formula	space group	case	functional	remark	maximum zone-center phonon frequency (no LO-TO splitting) [1/cm]
hcp rhodium	P6_3/mmc	at 6 GPa	PBEsol	without LO-TO splitting	268
Ge3Si	P-4m2	-	GFN1-xTB (tight binding)	without LO-TO splitting	318
YAlN2	R3m	-	PBEsol	without LO-TO splitting	706
TaW	Cmmm	-	EAM (force field)	without LO-TO splitting	198